First-principles data

Formula, Space group, Case, Functional, Remark, Result, expt.
Zr2As3Se, P4mm, "neutral As monovacancy (V_As) (5-fold site), calculated in a cell of 24 atoms", SCAN, -, DOS near EF (about ±0.4 eV) 0.306 states/eV per atom, -
GeSiCSn, R3m, "(11-20) surface, 7.5-Å-thick slab", DFT-PBEsol, -, ionization potential 4.55 eV, -
D022 NbAl3, I4/mmm, "Zn substituting for Al (site 2 of 2), 1 in 27", DFT-PBEsol, doubtful, DOS near EF (about ±0.4 eV) 0.195 states/eV per atom, -
Ge2SSe, -, "sheet, under -1.2% of biaxial strain in its plane", HSEsol, -, calculated largest Eg near the Fermi energy 1.579 eV; calculated HOMO-LUMO energy gap ΔEHL 1.579 eV, -
Sb2Se2Te, R3m, "neutral Sb on the Se site (Sb_Se) (6-fold site), biaxially strained by +3% in the (0001) plane, supercell of 35 atoms, pure-element chemical potentials", PBE+D3, -, formation energy 1.27 eV, -
SrPtAs, P63/mmc, -, DFT-r2SCAN, doubtful, DOS near EF (about ±0.4 eV) 0.523 states/eV per atom, -
B20 PtAl, -, -, DFT-PBEsol, -, formation energy -1.06 eV/atom, "formation enthalpy = -47.95 kcal/mol, or -1.04 eV/atom (298 K)"
SnSi5GeC5, Cm, -, PET-OMat-S (machine-learned potential), -, cell volume per atom 12.9 Å^3/atom, -
Hg4Te3Se, P-43m, -, DFT-PBEsol, -, density ρ 7.931 g/cm³; average nearest-neighbour interatomic distance 2.740 Å; lattice parameter along the a axis 6.421 Å; mean bond length at the Te site for 4-fold coordination 2.809 Å; mean bond length at the Se site for 4-fold coordination 2.698 Å, -
C, R-3m, -, vdW-DF-cx, -, calculated electronic band gap 0.00 eV, C (phase not stated): band gap = 5.2 eV
In2Ga3As5, I-4m2, -, DFT-r2SCAN, -, calculated lowest direct band-gap energy E_dir 0.452 eV, "Ga0.6In0.4As (alloy, F-43m): band gap = 0.9 eV (polycrystal, direct, n-type, extrapolated to 0 K, optical absorption)"
NbMoSe2Te2, P-6m2, "vanadium atom occupying a Nb lattice site, 25% V doping", PBE+D3(BJ), -, lattice parameter along the a axis 3.473 Å; unit-cell parameter c 12.67 Å; average bond length at the dopant site (6 nearest neighbors) 2.535 Å; volumetric strain based on volume per atom -0.778 %, -
NbW, Cmmm, "(010) surface, 13.5 Å film", DFT-PBEsol, -, calculated electronic band gap 0.00 eV, -
CaSrO4, I422, "(100) surface, 4.9-Å-thick slab", DFT-PBEsol, -, average nearest-neighbour interatomic distance 1.792 Å; slab thickness between the outermost nuclei 3.347 Å; minimum distance between any two atoms 1.489 Å, -
La2CdSnO6, P21/c, "(001) surface, 6.0-Å-thick slab", DFT-PBEsol, -, conduction band minimum below the vacuum level 3.39 eV, -
Co2NiSi6, I4/mmm, -, DFT-r2SCAN, -, lattice parameter along the a axis 3.765 Å; unit-cell parameter c 15.98 Å; density ρ 5.059 g/cm³; average nearest-neighbour interatomic distance 2.293 Å; minimum distance between any two atoms 2.281 Å, -
TiPt2S2Se4, -, two-dimensional structure, revPBE, doubtful: it includes the strain energy of another functional's geometry, formation energy -0.57 eV/atom, -
Au, Im-3m, "(110) surface, 4.6 Å film", DFT (LDA), -, DOS near EF (about ±0.2 eV) 0.334 states/eV per atom, -
LiGaO2, Pna21, "(100) surface, 5.4 Å film", DFT (LDA), -, calculated lowest direct band-gap energy E_dir 3.447 eV, "bulk LiGaO2 (orthorhombic, Pna21): band gap = 5.6 eV"
MoWTe4, C2/m, "sheet, 4 layers", rVV10, -, average nearest-neighbour interatomic distance 2.765 Å; vertical height h between the lowest and highest atoms 25.03 Å; average spacing between adjacent layers 7.124 Å, -
NbWS4, Cm, "two-dimensional structure, 2-layer slab", PBE+D3(BJ), -, DOS near EF (about ±0.2 eV) 0.486 states/eV per atom, -
YB6, Pm-3m, "Er substituting for Y, 12.5% Er", DFT (LDA), -, lattice parameter along the a axis 4.042 Å; average bond length at the dopant site (24 nearest neighbors) 2.969 Å; volumetric strain based on volume per atom 0.056 %, -
Ba4Cl3F5, Pm, -, DFT-PBEsol, -, mean bond length at the F site for 3-fold coordination 2.665 Å; mean bond length at the Cl site for 3-fold coordination 3.046 Å, -
Sc3In2N5, R-3m, "S atom occupying a N lattice site (S_N) (next to 3 In and 3 Sc), 20% S doping", DFT-PBEsol, -, lattice parameter along the a axis 3.280 Å; unit-cell parameter c 41.52 Å; average bond length at the dopant site (6 nearest neighbors) 2.630 Å; volumetric strain based on volume per atom 10.45 %, -
Al5P2As3, I-4m2, "(100) surface, 5.9 Å film", DFT-PBEsol, -, calculated lowest direct band-gap energy E_dir 0.497 eV, -
CoSbO4, Imma, "(110) surface, 8.4-Å-thick slab", HSE03, -, conduction band minimum below the vacuum level 4.66 eV, -
HfPtS4, P2/m, -, DFT-PBEsol, doubtful: the cell's symmetry or starting geometry may have kept it from a lower structure, mh* (harmonic average over directions) 0.680 m_e, -
In5P2AsSb2, Cm, "(010) surface, 8.7-Å-thick slab", DFT-PBEsol, -, ionization potential 4.89 eV, -
Ni3In2Sb2, C2/m, "(001) surface, 5.1-Å-thick slab", DFT-PBE, -, γ_surf 0.76 J m⁻², -
rocksalt HfC, -, "O atom occupying a C lattice site (O_C), substitution level 1/16", DFT-PBE, -, lattice parameter along the a axis 4.648 Å; average bond length at the dopant site (6 nearest neighbors) 2.377 Å; volumetric strain based on volume per atom -0.251 %, -
GaAlSbAs, R3m, -, DFT-r2SCAN, -, cell volume per atom 25.8 Å^3/atom, -
Ga5AlAs5Sb, P3m1, "Ge atom occupying an As lattice site (Ge_As) (site 1 of 5), 20% Ge doping", DFT-PBEsol, -, lattice parameter along the a axis 4.013 Å; unit-cell parameter c 20.34 Å; average bond length at the dopant site (4 nearest neighbors) 2.474 Å; volumetric strain based on volume per atom -0.108 %, -